When an O atom (bonded to 1 In and 2 Ga at 1.84 to 2.18 Å) (the lower in coupling of 2 such) in a-InGaZnO4 (low density, 5.53 g/cc) (pristine structure from quench run 4) is calculated with r2SCAN with semicore states (remark: such values missed their lab check; a learned potential made the glass), the quadrupole coupling C_Q of ¹⁷O is 5.32 MHz.